1. 4H-carborundum, substitutional chlorine impurity at the carbon site complexed with a substitutional vanadium impurity at the silicon site, 4H polytype, charge -1, spin 3/2, on the hexagonal site of C and the hexagonal site of Si, about Cs symmetry, nucleus: Si with 4 C at 1.84 to 1.91 Å, 2.78 Å from the atom with the most spin: PBEsol on HSE06 geometries (remark: the isotropic part lacks core polarization) A_iso(²⁹Si) -12.1 MHz, axial spin-dipolar term b of the ²⁹Si A-tensor (A∥ = a_iso + 2b) 0.82 MHz
2. diamond cubic Si (Fd-3m), Au on Si's site next to interstitial Li, charge +1, spin 3/2, about C3v symmetry, nucleus: Si with 3 Si at 2.35 to 2.38 Å, 1 Au at 2.47 Å and 1 Li at 2.77 Å, 2.47 Å from the atom with the most spin, mean of 3 alike: HSE06 hybrid DFT (remark: the ground state is unsure; the isotropic part lacks core polarization) A_iso(²⁹Si) -29.8 MHz, axial spin-dipolar term b of the ²⁹Si A-tensor (A∥ = a_iso + 2b) -10.5 MHz